tetragonal PtNiCu6 (P4/mmm), +1.5% (001) biaxial strain; PBEsol; electronic DOS in a window of about ±0.2 eV centered on the Fermi energy 0.480 states/eV per atom; strain energy 0.605 meV per atom; direction-averaged in-plane stress σ_ip (positive for tension) 1.220 GPa
As, sheet, +1% uniaxial strain in its plane, at right angles to a shortest lattice vector; LDA; ionization energy 4.15 eV
rhombohedral TiSn2Se6 (R-3); LDA; V/N 23.1 Å^3/atom
D022 vanadium trialuminide; LDA (remark: doubtful); electronic DOS in a window of about ±0.2 eV centered on the Fermi energy 0.209 states/eV per atom
TiNb2N3 (C2/m), +1% biaxial strain in the (001) plane; PBEsol; distance from titanium to the furthest atom in its first coordination sphere 2.133 Å; ε_⊥ (normal to the (001) plane) -0.773 %
monoclinic NbMo3C2N2 (Pm); PET-MAD-S 1.6 (machine-learned potential); G_Hill 180.2 GPa; modulus of elasticity (Hill average) 448.7 GPa; Poisson's ratio (Voigt–Reuss–Hill average) 0.245; aggregate compressional wave velocity V_P 7.944 km s⁻¹; speed of sound (shear waves, polycrystal) 4.619 km s⁻¹; Debye temperature derived from elastic moduli 693.8 K
monoclinic KFeTe2 (C2/c), +1.5% (010) biaxial strain; PBEsol; net magnetic moment μ 0.00 μ_B/atom
monoclinic Rb2Ni2O3F2 (C2/m); PBE+U; maximum local spin moment 2.030 Bohr magnetons